Compound; Space group; Theory; Remark; Mixing enthalpy with respect to Pm-3m Sr3NBi and Pm-3m Sr3NSb [meV atom⁻¹]
BiN2SbSr6; Fm-3m; LDA; doubtful: it includes the strain energy of another functional's geometry; 0.606